Calculated properties

[r2SCANh] iron microcline (KFeSi3O8): E_f = -2.75 eV per atom